Q: What does PBEsol on HSE06 geometries give for the magnesium-zirconium pair (Mg_Hf–Zr_Hf) in m-hafnium oxide (charge state -1, total spin 1/2, approximate point group C1) (remark: this charge is never the stable one)?
A: The net unpaired spin on all hafnium atoms combined is -0.03 electrons, the net unpaired spin on all magnesium atoms combined is 0.00 electrons, the net unpaired spin on all oxygen atoms combined is 1.04 electrons and the net unpaired spin on all zirconium atoms combined is 0.00 electrons.